DFT results

Lu2SnO4 (Immm)
functional: r2SCAN+rVV10
calculated bandgap energy: 1.18 eV

TlCuCd3Zn7Co2S13 (Cm)
functional: hybrid DFT (HSE06)
calculated bandgap energy: 0.94 eV

ordered ZnTe0.75Se0.25 (P-43m)
functional: hybrid DFT (HSE06)
calculated bandgap energy: 2.03 eV

CaV2S3 (R-3c)
functional: DFT (r2SCAN)
calculated bandgap energy: 1.77 eV

PtSnO4 (P2/m)
functional: hybrid DFT (HSE06)
calculated bandgap energy: 1.54 eV

C26H22O2N6S16 (P-1)
functional: HSE06+D3
calculated bandgap energy: 0.98 eV

FeInO3 (R3m)
functional: hybrid DFT (HSE06)
calculated bandgap energy: 3.00 eV

GeS3 (P-3m1)
functional: r2SCAN+rVV10
calculated bandgap energy: 0.00 eV
measured: GeS3 (amorphous): optical gap = 2.73 eV

Mn2Co2Al4B (P4/mmm)
functional: DFT (r2SCAN)
calculated bandgap energy: 0.00 eV

CsTe3I (C2/m)
functional: DFT (r2SCAN)
calculated bandgap energy: 1.48 eV

TiRu2O6 (I4/mmm)
functional: DFT (r2SCAN)
calculated bandgap energy: 0.85 eV

CdBr2Cl3 (P-1)
functional: hybrid DFT (HSE06)
calculated bandgap energy: 2.60 eV